DFT results

Formula & Symmetry & Case & Functional & Remark & Result \\
\hline
hydroxyl-terminated monoclinic HfO2(-111) with 2.3 terminal and 2.3 bridged OH per nm² & - & band of the O-H stretch of hydrogen-bonded OH bonded to two Hf (one mode per cell) at the reacting site after the step O-H* + SiH3(NSi2H6) → O-SiH3* + disilazane, cell covering 1.3 square nanometres & rev-vdW-DF2 & the product may have lower forms & mean internuclear distance r of the bonds taking part in the stretch 1.006 Å \\
the aqueous cleavage of the Si-N bond of SiF3-NHSiF3 (a cluster model of silicon nitride) by water & - & 3 further explicit waters, in pure water, associative path & ωB97M-V/SMD//B3LYP-D4 & this method missed its lab check; ωB97M-V's Si-N barriers are far below those from measured etch rates & gas-phase electronic energy component of the Gibbs free energy of activation at 25 °C 57.1 kJ/mol; implicit solvation term in ΔG‡ (25 °C) -14.3 kJ/mol; ZPE contribution to ΔG‡ at 25 °C -9.4 kJ/mol; thermal contribution to the activation enthalpy (excluding zero-point energy) at 25 °C -1.0 kJ/mol; entropic contribution (−TΔS‡) to the Gibbs free energy of activation at 25 °C 2.5 kJ/mol \\
near-interfacial H_i defect in an a-Al2O3/a-SiO2 stack & - & depth of 3.6 Å in amorphous SiO2 from interface 1, 1 O neighbor(s) in charge state +1, 1 Si neighbor(s) in charge state -1 & HISS & one site in one model; shallow levels aren't counted; its depth differs with its charge & most stable defect charge state with the Fermi energy at the amorphous Al2O3 valence-band edge 1 e; thermodynamically stable charge state for E_F at the a-Al2O3 CBM -1 e \\
amorphous mixed oxide of indium, gallium and zinc in the atomic proportions 3:1:1 & - & O atom (bonded to 2 In and 1 Zn; 2.73 Å from the defect) at interstitial H (charge -1; as H on metal; nearest metals In at 1.8 Å, In at 1.9 Å, In at 3.1 Å, In at 3.3 Å and Ga at 3.4 Å) & LAK on r2SCAN geometries & such values missed their lab check; a learned potential made the glass; usually not the lowest form at this charge & C_Q(¹⁷O) 4.88 MHz \\
HfSSe monolayer (S-Hf-Se from the bottom) on HfS2, the upper layer displaced by 7/12 of the long diagonal of the cell relative to AbC CaB stacking & - & bottom-up stacking notation with anions in capitals, lattice-matched by strain, the AbC AbC registry lies at 1/3 & r2SCAN+rVV10 & not checked against measurements & stacking energy relative to AbC AbC 23.58 meV per unit cell; interlayer gap Δz between the interfacial atomic planes 3.182 Å; Δφ (electrostatic potential in vacuum, above minus below) -36.9 mV \\
hydroxylated β-Ga2O3(010) with a terminal-OH coverage of 5.8 per nm² and a bridging-OH coverage of 5.8 per nm² & - & reaction O-H* + Sn(OMe)4 → O-Sn(OMe)3* + MeOH (first ligand exchange), cell cross-section 1.37 nm² parallel to the surface & r2SCAN+rVV10 & - & ΔE_ZPE of the TS with respect to the separated reactants -0.08 eV; ΔE_ZPE of the overall reaction, from separated reactants to separated products -0.04 eV \\
F-43m ZnTe host with iodine incorporated at 1.56% of the tellurium lattice positions (2.8×10²⁰ cm⁻³) & - & periodically arranged neutral impurities, cell dimensions from r2SCAN+rVV10 for the undoped crystal, no spin-orbit interaction & TASK on r2SCAN geometries & the same calculation in HSE06 missed its lab check & calculated E_g(doped) − E_g(undoped), taken between host-like band edges -0.020 eV \\
a-InGaZnO4 obtained at a quenching rate of 270 K ps⁻¹ & - & In atom (neighbours O at 2.06, 2.06 and 2.11 Å; H at 2.32 Å; nearest metal Ga at 2.72 Å; 2.11 Å from the defect) with the most spin in its sphere at an O vacancy holding one H (charge 0; as H on metal; the missing O was bonded to 2 In and 1 Ga; nearest metals In at 2.0 Å, In at 2.1 Å, Ga at 2.2 Å, Ga at 3.4 Å and In at 3.5 Å) & HSE06 on r2SCAN geometries & a learned potential made the glass; the structure isn't a minimum in HSE06; this form is never the stable one in HSE06 & atomic s spin population ρ_s in the PAW sphere 0.109 electrons; p-orbital spin population in the atom's PAW sphere 0.082 electrons; d-orbital spin population in the atom's PAW sphere 0.008 electrons \\
alpha-quartz GeO2 & - & Mg incorporated on the Ge sublattice (Mg_Ge), total spin moment of 0 μB in the 0 charge state and 1 μB in the -1 charge state, with a metastable structure in the -1 charge state & DD-r2SCAN & it has rearranged away from the named sites & (−/0) charge transition level above the VBM 6.68 eV; (−/0) charge transition level below the CBM 1.14 eV \\
reaction AlH(Cp)* → Al(Cp)* + H* on Al/Cu-terminated θ-CuAl2(101) & - & - & harmonic transition-state theory on r2SCAN+rVV10//rev-vdW-DF2 & the same calculation in rev-vdW-DF2 missed its lab check on barriers; no saddle, as the path falls straight to the products & log10 of the forward rate constant in s⁻¹ at 200 °C 12.3; log10 of the forward rate constant in s⁻¹ at 300 °C 12.4; log10 of the forward rate constant in s⁻¹ at 400 °C 12.5; log10 k_b (s⁻¹ per site, unit coverages) at 300 °C 9.8 \\
alpha-quartz SiO2 & P3221 & C on O's site next to interstitial Cu, charge +2, spin 1/2, about C1 symmetry, nucleus: C with 2 Si at 1.84 to 1.85 Å and 1 Cu at 2.11 Å, part of the defect and with the most spin & r2SCAN on HSE06 geometries & may be spin-contaminated; in a test radical the isotropic part was over 25% off the all-electron value & isotropic HFCC for ¹³C 186 MHz; ¹³C anisotropic hyperfine parameter b (A∥ = a + 2b) -47.4 MHz \\
m-ZrO2 & - & Al incorporated on the Zr sublattice adjacent to Si incorporated on the Zr sublattice (Al_Zr–Si_Zr), charge 0, spin 1/2, about C1 symmetry, nucleus: Si with 4 O at 1.64 to 1.66 Å, part of the defect, 2.89 Å from the atom with the most spin & DFT-HSE06 & a lower, rearranged state exists; the isotropic part lacks core polarization & eigenvalue of A(²⁹Si) closest to zero 17.3 MHz; ²⁹Si A-tensor principal component of second-largest magnitude 18.8 MHz; largest-magnitude principal value of the ²⁹Si hyperfine tensor 19.6 MHz \\
clean Ti(0001) single-crystal surface & - & ordered monolayer of the amine C10H6F17N (R-NH2 → RNH2*, R = 1H,1H,2H,2H-perfluorodecyl), molecular coverage 2.69 nm⁻², 1 per periodic cell & rev-vdW-DF2 & this kind of calculation missed its lab check; r2SCAN+rVV10's magnetism here may be an artefact; such changes were mostly too negative; without spin, though the layer may be magnetic & work function difference (coated minus uncoated) -1.10 eV \\
wurtzite ZnO doped with La (8.33% of cation sites), charge-compensated by cation vacancies (4.17% of cation sites) & - & stress-free, one Zn42La4O48 SQS, homogeneous ferroelectric reversal along the path through the layered-hexagonal nonpolar reference & DFT-r2SCAN & the same calculation in r2SCAN+rVV10 missed its lab check; real films switch at far lower fields & forward intrinsic coercive field (maximum-slope estimate from the switching path) 15.2 MV/cm; intrinsic switching field from the maximum slope of the energy path, backward 13.5 MV/cm \\
F-43m ZnSe host with bromine incorporated at 1.56% of the selenium lattice positions (3.4×10²⁰ cm⁻³) & - & periodically doped with neutral impurities, r2SCAN cell parameters from before doping, excluding SOC & TASK on r2SCAN geometries & not checked against measurements & root-mean-square matrix element for electron scattering by dopants, multiplied by the cell volume, at wavevector transfer 0.48 Å⁻¹ and 0.94 eV from the band edge 70 eV Å³ \\
CH3CH2OH on Ru(0001) with 2.9 preadsorbed CH2CHCH2 per nm² & - & 1.02 nm² of surface per periodic cell & r2SCAN+rVV10//rev-vdW-DF2 & the same calculation in rev-vdW-DF2 missed its lab check on clean surfaces; it binds differently on the clean surface & change in adsorption energy relative to the clean surface (positive = weaker binding) 0.26 eV \\
Mo3Si (molybdenum silicide) & Pm-3n & Li diffusion by exchange with a vacancy, Mo sublattice, paired with V_Mo, rich limits at the elemental references or the onset of spontaneous vacancy formation, other compounds not considered & optB86b-vdW on r2SCAN geometries & the same calculation in r2SCAN missed its lab check; diffusion in real samples may be far faster & activation energy for diffusion including vacancy formation in the molybdenum-rich limit 4.27 eV; activation energy for diffusion including vacancy formation in the silicon-rich limit 3.86 eV \\
wurtzite AlN & P6_3mc & S incorporated on the N sublattice adjacent to Si incorporated on the Al sublattice (S_N–Si_Al), charge 0, C1 but nearly Cs symmetry, atom: the defect's Si, with 3 N, 2 Al and 1 S as neighbours & DFT-r2SCAN & - & largest principal self-force constant with all other atoms frozen 27.6 eV/Å²; on-site force constant along the intermediate principal axis (all other atoms fixed) 26.1 eV/Å²; self-force constant along the softest principal axis with the rest of the lattice frozen 18.9 eV/Å² \\
gaseous Ti(NMe2)3(OSiH3) & - & name: tris(dimethylamido)(siloxo)titanium & ωB97M-V//ωB97X-D3(BJ) & not checked against measurements & VIE 7.95 eV; adiabatic ionisation energy 7.06 eV; EA (adiabatic) 0.65 eV; vertical detachment energy of the anion 1.37 eV \\
amorphous mixed oxide of indium, gallium and zinc in the atomic proportions 1:3:2 & - & Ga atom (bonded to 4 O; 3.92 Å from the defect) at an O vacancy (charge 0; the missing O was bonded to 1 In, 1 Ga and 2 Zn; nearest metals In at 1.5 Å, Zn at 1.8 Å, Ga at 2.0 Å, Zn at 2.5 Å and Ga at 3.6 Å) & HSE06 on r2SCAN geometries & such values missed their lab check; a learned potential made the glass & gallium-71 quadrupolar coupling C_Q 19.2 MHz \\
N-doped amorphous Ga-Zn-O (one N_O, Ga:Zn = 1:2) & - & - & HISS & a learned potential made the glass; not checked against measurements, and a related check on crystals missed & standard deviation over sites of the reaction energy for filling the O vacancy from ½N2 (charge 0 when empty, -1 when filled, Fermi level at the CBM) 0.48 eV; standard deviation over sites of the reaction energy for filling the O vacancy from ½N2 (charge +2 when empty, -1 when filled, Fermi level at the CBM) 0.69 eV \\
the reaction Al(CH3)2Cl* → Al(CH3)Cl* + CH3* on Al-terminated RuAl(100) precovered with 2.5 (EtCp) per nm² & - & 1.61 nm² cell & harmonic transition-state theory on optB88-vdW//rev-vdW-DF2 & the same calculation in rev-vdW-DF2 missed its lab check on clean surfaces' barriers; the barrier may be too high, as the path starts above the reactants' lowest state; the saddle has no imaginary mode on a rigid slab; the layer rearranges into a higher form than its reference, and a lower one may exist; the search may have missed a lower arrangement of the layer; may be too fast, as any rise to the separated fragments isn't counted & log10 of the forward rate constant in s⁻¹ at 200 °C 3.6; log10 of the forward rate constant in s⁻¹ at 300 °C 5.2; log10 of the forward rate constant in s⁻¹ at 400 °C 6.3; log10 of the probability of reaction per impinging gas molecule at 300 °C, provided the layer does not block it -7.3 \\
amorphous Cu50Zr50 with one Cu atom replaced by P & - & mean value over the sites sampled & PBEsol on r2SCAN geometries & the same calculation in r2SCAN missed its lab check; a learned potential made the glass; only 1 site gave a value; sites were chosen for an easy hop of the host's atom & activation energy of the vacancy hop relative to that of Cu itself (difference in barriers minus vacancy binding) 0.20 eV \\
uncovered (111) face of iridium & - & band of the bend of CH bonded to two C and Ir (mixed with the skeletal bend at CH bonded to two C and Ir; the 6th highest in wavenumber of 6 such; one mode per cell) at the reacting site after the step Pt(MeCp)Me3 → Pt(MeCp)Me2* + Me*, cell covering 1.0 square nanometres & r2SCAN+rVV10 & other bonds also changed, which the equation doesn't show; the product may have lower forms & proportion of the band due to the named motion 42 % \\
ordered Hf0.5Zr0.5O2 & Pc & F incorporated on the O sublattice adjacent to N incorporated on the O sublattice (F_O–N_O), polar orthorhombic phase, Hf and Zr in alternate (001) planes, charge -1, spin 1/2, on the O site with 1 Hf and 2 Zr at a mean 2.11 Å and the O site with 2 Hf and 2 Zr at a mean 2.19 Å, about C1 symmetry, nucleus: O with 2 Zr at 2.01 to 2.20 Å and 1 Hf at 2.08 Å, 2.2 Å from the atom with the most spin & r2SCAN on HSE06 geometries & - & ¹⁷O nuclear quadrupole coupling e²Qq/h 1.63 MHz; Voronoi spin population of the atom 0.053 electrons \\
reaction Ni(Me-amd)* → Ni* + Me-amd* on Ni/Si-terminated NiSi(010) (axes b < a < c) & - & Me-amd: N,N'-dimethylacetamidinate & rev-vdW-DF2 & the barrier may be too low, as DFT didn't follow the whole path & TS Ni···N distance (bond cleavage) 3.67 Å; transition-state imaginary-mode wavenumber with immobile slab atoms, sign dropped 34 cm-1; q_Bader(ads) at the TS -1.08 e; ΔZPE‡ (forward) -0.03 eV \\
zinc blende GaSb & - & vacancy on the Ga sublattice adjacent to a H interstitial defect (V_Ga–H_i), charge -2, atom: Sb with 1 H at 1.70 Å and 3 Ga at 2.65 to 2.66 Å, 1.7 Å from the defect & PBEsol ΔSCF on r2SCAN geometries & such values missed their lab check, which had only other elements; one k-point can split like atoms by about 0.3 eV & Sb 3d core-level shift relative to the perfect crystal -0.06 eV \\
substitutional In on one Sc site 4.8 Å below the Sc-terminated ScSi(010) surface & - & c shortest, b longest axis (c < a < b) & r2SCAN+rVV10 on rescaled rev-vdW-DF2 geometries & the same calculation in rev-vdW-DF2 missed its lab check on pure metals & substitution energy of In for Sc (In referenced to gas-phase InH3 minus 3/2 H2, Sc to solid Sc) 0.91 eV \\
Ni2Si (nickel silicide) & Pnma & Sb incorporated on the Ni sublattice (Sb_Ni), most stable of the symmetry-inequivalent sites, chemical-potential limits from the pure elements or the onset of spontaneous vacancies, other compounds neglected & DFT-r2SCAN & not checked against measurements & defect formation energy of dissolved Sb, Ni-rich chemical potentials, bulk Sb reference 4.44 eV; defect formation energy of dissolved Sb, Si-rich chemical potentials, bulk Sb reference 3.65 eV \\
2H-MoTe2 & P63/mmc & interstitial Ru, with the pure elements as reservoirs & r2SCAN+rVV10 with HSE06 band edges & a lower state may be missing; not checked against measurements & formation energy for E_F in the middle of the band gap 2.28 eV; thermodynamically stable charge state at E_F = E_VBM + E_g/2 0.00 e \\
hydroxylated α-Al2O3(0001), with 15.3 bridging OH per nm² & - & band of the O-H stretch of hydrogen-bonded OH bonded to two Al and Ru (one mode per cell) at the reacting site after the step Ru(chd)(CO)3 → Ru(chd)(CO)2* + CO (chd = 1,3-cyclohexadiene), 1.4 nm² cell & DFT-PBEsol & not checked against measurements; the product may have lower forms & integrated IR absorption intensity per cell, polarised along the surface normal 20 km/mol \\
second transition state in the aqueous cleavage of the Si-O bond of SiF3-OAl(OH)3⁻ (a cluster model of a silicate of Al) by water & - & 3 further explicit waters, in pure water, associative path; at this point: H transfer & ωB97M-V/SMD//B3LYP-D4 & - & WBI of the Si–O bond to the leaving group 0.79; IAO partial charge of the central Si 2.00 e; net atomic charge of the leaving O from IAO population analysis -1.08 e \\